Compound, Symmetry, System, Theory, Result
Mn2VB4, P1, -, DFT (r2SCAN), electronic DOS in a window of about ±0.4 eV centered on the Fermi energy 0.368 states/eV per atom; spin polarization ratio near the Fermi energy 17.45 %; maximum local spin moment 2.857 Bohr magnetons; energy relative to the composition-weighted average of Mn3B4 and V3B4 in their Immm forms 15.46 meV/atom
EuBi2O4Br, P4/mmm, "neutral Eu-on-Bi antisite (Eu_Bi), 32-site supercell", DFT (r2SCAN), electronic DOS in a window of about ±0.4 eV centered on the Fermi energy 0.312 states/eV per atom; spin polarization ratio near the Fermi energy 96.41 %; net spin magnetisation per cell 30 Bohr magnetons; maximum local spin moment 5.995 Bohr magnetons
Fe4NiAl5, P4/mmm, -, DFT-PBEsol, electronic DOS in a window of about ±0.4 eV centered on the Fermi energy 0.953 states/eV per atom; spin polarization ratio near the Fermi energy -47.67 %; maximum local spin moment 0.810 Bohr magnetons
rock-salt niobium(IV) carbide, Fm-3m, "Cd substituting for Nb (Cd_Nb), on 1 of 16 sublattice sites", SG4, electronic DOS in a window of about ±0.4 eV centered on the Fermi energy 0.366 states/eV per atom
SrAu2P, I-4m2, "Se substituting for P (Se_P), on 1 of 9 sublattice sites", DFT-PBEsol, electronic DOS in a window of about ±0.4 eV centered on the Fermi energy 0.374 states/eV per atom
HfMoN2, P312, -, DFT (r2SCAN), electronic DOS in a window of about ±0.4 eV centered on the Fermi energy 0.319 states/eV per atom
Ba4CaZn, P4/mmm, -, MS-B86bl, electronic DOS in a window of about ±0.4 eV centered on the Fermi energy 1.348 states/eV per atom
Zr6AuBi2, P31m, "Sc substituting for Zr (Sc_Zr) (11-fold site), on 1 of 18 sublattice sites", r2SCAN+SOC, electronic DOS in a window of about ±0.4 eV centered on the Fermi energy 0.680 states/eV per atom
FeNi5Pt8In2, Fmmm, -, DFT (r2SCAN), electronic DOS in a window of about ±0.4 eV centered on the Fermi energy 0.673 states/eV per atom; spin polarization ratio near the Fermi energy -51.75 %; maximum local spin moment 3.479 Bohr magnetons; energy relative to the composition-weighted average of Fe3Pt4In and Ni3Pt4In in their Pmmm forms -30.18 meV/atom
Ti3Mo13, Amm2, "Nb substituting for Mo (Nb_Mo) (site 6 of 7), on 1 of 26 sublattice sites", DFT-PBEsol, electronic DOS in a window of about ±0.4 eV centered on the Fermi energy 0.629 states/eV per atom
W2TiMoS8, P3m1, "Bi substituting for Mo (Bi_Mo), on 1 of 4 sublattice sites", optB86b-vdW, electronic DOS in a window of about ±0.4 eV centered on the Fermi energy 0.252 states/eV per atom
NbMo3Se8, P-6m2, -, r2SCAN+rVV10, electronic DOS in a window of about ±0.4 eV centered on the Fermi energy 0.221 states/eV per atom
Hf4NbC4, I4/m, "neutral interstitial Ne atom (Ne_i), 36-site supercell", DFT (r2SCAN), electronic DOS in a window of about ±0.4 eV centered on the Fermi energy 0.327 states/eV per atom
YZr2Cu9, R-3m, -, MS0, electronic DOS in a window of about ±0.4 eV centered on the Fermi energy 0.652 states/eV per atom
Mg7Sn, I4/mmm, "Al substituting for Sn (Al_Sn), on 1 of 9 sublattice sites", DFT-PBEsol, electronic DOS in a window of about ±0.4 eV centered on the Fermi energy 0.396 states/eV per atom
Mg2HfZrSb4, P2/m, -, DFT (r2SCAN), electronic DOS in a window of about ±0.4 eV centered on the Fermi energy 0.274 states/eV per atom
La2AgCu, Pmn21, -, SG4, electronic DOS in a window of about ±0.4 eV centered on the Fermi energy 0.967 states/eV per atom
BaAgHgGa3, P63/mmc, -, HSE12s, electronic DOS in a window of about ±0.4 eV centered on the Fermi energy 0.319 states/eV per atom
Ru7Ge2Si5, P4/mmm, "Al substituting for Si (site 2 of 3), 20% Al", DFT (r2SCAN), electronic DOS in a window of about ±0.4 eV centered on the Fermi energy 0.189 states/eV per atom
Sr2Ni4Ga3Sn, C222, "Zn substituting for Ni (Zn_Ni) (site 2 of 3), on 1 of 12 sublattice sites", MS-B86bl, electronic DOS in a window of about ±0.4 eV centered on the Fermi energy 0.583 states/eV per atom
BaCaSrFeO6, I-4, -, MS-PBEl, electronic DOS in a window of about ±0.4 eV centered on the Fermi energy 0.388 states/eV per atom; spin polarization ratio near the Fermi energy -75.24 %; maximum local spin moment 2.310 Bohr magnetons
Mg5Zn4Al4, P-1, "neutral Al-on-Zn antisite (Al_Zn), 26-site supercell", DFT-PBEsol, electronic DOS in a window of about ±0.4 eV centered on the Fermi energy 0.404 states/eV per atom
Co3PtAl4, P4/mmm, "Ge substituting for Al (Ge_Al), on 1 of 16 sublattice sites", HISS, electronic DOS in a window of about ±0.4 eV centered on the Fermi energy 0.197 states/eV per atom
Sc3Au3Zn2Sn, Amm2, -, vdW-DF3-opt2, electronic DOS in a window of about ±0.4 eV centered on the Fermi energy 0.481 states/eV per atom